AlO4V (Cmcm, orthorhombic) / LAK / calculated lowest direct band-gap energy E_dir: 3.732 eV